r2SCAN predicts that triclinic Zn3(BO3)2 (trizinc diborate) in P-1 has a volumetric mass density of 4.10 g/cc and a cohesive energy per atom of 5.13 eV/atom.

r2SCAN predicts that KZn(SO4)Cl in P-1 has a volumetric mass density of 2.44 g/cc, an energy relative to competing phases of 19 meV per atom and a cohesive energy per atom of 3.99 eV/atom.

optB86b-vdW gives LuThO3I in P4/nmm a volumetric mass density of 8.59 g/cc and an energy relative to competing phases of 17 meV per atom.

r2SCAN gives rhombohedral GaTiO3I in R-3 a volumetric mass density of 3.78 g/cc, an energy relative to competing phases of 29 meV per atom and a cohesive energy per atom of 5.23 eV/atom.

rev-vdW-DF2 gives tetragonal Ba2Cd in I4/mmm a volumetric mass density of 4.79 g/cc, an energy relative to competing phases of -6 meV per atom and an electronic density of states at the Fermi level N(E_F) of 1.14 per eV per atom.

r2SCAN predicts that rhombohedral Sn2O3 (ditin trioxide) in R3m has a volumetric mass density of 6.82 g/cc and a cohesive energy per atom of 4.51 eV/atom.

r2SCAN+rVV10 predicts that triclinic Lu4Nb3VO16 in P1 has a volumetric mass density of 7.64 g/cc, an energy relative to competing phases of 5 meV per atom and a cohesive energy per atom of 7.15 eV/atom.

r2SCAN predicts that YCu2Si2 in I4/mmm has a volumetric mass density of 5.80 g/cc, a cohesive energy per atom of 4.88 eV/atom and an electronic density of states at the Fermi level N(E_F) of 0.23 per eV per atom.

r2SCAN+rVV10 predicts that ThRuBe in P-6m2 has a volumetric mass density of 10.27 g/cc, an energy relative to competing phases of 121 meV per atom, a cohesive energy per atom of 5.98 eV/atom and an electronic density of states at the Fermi level N(E_F) of 0.34 per eV per atom.

r2SCAN gives orthorhombic Cs3AsO4 (cesium orthoarsenate) in Imm2 a volumetric mass density of 4.66 g/cc, an energy relative to competing phases of 31 meV per atom and a cohesive energy per atom of 3.86 eV/atom.

r2SCAN predicts that tetragonal CdTlPbSb in P4/nmm has a volumetric mass density of 8.83 g/cc, an energy relative to competing phases of 127 meV per atom, a cohesive energy per atom of 2.09 eV/atom and an electronic density of states at the Fermi level N(E_F) of 0.50 per eV per atom.

r2SCAN gives monoclinic AcTeSe in P2_1/c a volumetric mass density of 7.58 g/cc, an energy relative to competing phases of 7 meV per atom, a cohesive energy per atom of 4.66 eV/atom and an electronic density of states at the Fermi level N(E_F) of 0.08 per eV per atom.

r2SCAN predicts that KAgBr2 in P4/mmm has a volumetric mass density of 4.33 g/cc and an energy relative to competing phases of 93 meV per atom.

r2SCAN predicts that Li4MoO5 in Cc has a volumetric mass density of 3.86 g/cc, an energy relative to competing phases of 24 meV per atom and a cohesive energy per atom of 4.89 eV/atom.

PBE gives cubic Os2TiSi in Fm-3m a volumetric mass density of 13.77 g/cc, an energy relative to competing phases of -19 meV per atom, a cohesive energy per atom of 7.27 eV/atom and an electronic density of states at the Fermi level N(E_F) of 0.04 per eV per atom.

r2SCAN gives tetragonal Sc2Ge2O7 (scandium digermanate) in P4_12_12 a volumetric mass density of 4.54 g/cc, an energy relative to competing phases of 26 meV per atom and a cohesive energy per atom of 5.99 eV/atom.